First-principles data

With rev-vdW-DF2, we obtain for SiI4 on Si-terminated tetragonal MoSi2(112) with 7.3 preadsorbed Si atoms/nm² (1.24 nm² cell) (remark: the search may have missed a lower arrangement of the layer) a longest I-Si bond length within the adsorbate of 2.49 Å.

Calculations on the Y + La system (two neutral atoms in free space) (lowest electronic state found, head-on collision, by centre-of-mass energy) with scalar-relativistic ωB97M-V (remark: not checked against measurements) yield a distance of closest approach (at 1 eV) of 2.122 Å, a distance of closest approach (at 3 eV) of 2.014 Å, a distance of closest approach (at 10 eV) of 1.814 Å, a distance of closest approach (at 30 eV) of 1.559 Å, a distance of closest approach (at 100 eV) of 1.253 Å and a distance of closest approach (at 300 eV) of 0.971 Å.

Calculations on the gas-phase oxidative addition MoCp(CO)(NO) + HCl → MoHCpCl(CO)(NO) with ωB97X-D3(BJ) yield a Cl-H distance (reacting bond in the second reactant) of 1.28 Å, a Cl-H Mayer bond order (reacting bond in the second reactant) of 0.99 and a Hirshfeld charge on the Cl in the second reactant of -0.13 e.

With PBEsol (partly with r²SCAN force constants) + T-matrix and Boltzmann transport, we obtain for C at an interstitial site in wurtzite aluminum nitride (space group P6_3mc) (charge +2, no free-carrier scattering, 1e20 defects/cm³, averaged over directions) (remark: the same calculation in r2SCAN missed its lab check on dopants that give free carriers; the defect's scattering is probably a little low; from a small supercell, whose images affect the defect strongly) a lattice thermal conductivity at 200 K of 163 W/(m K), a lattice thermal conductivity at 400 K of 91.6 W/(m K) and a lattice thermal conductivity at 600 K of 66.9 W/(m K).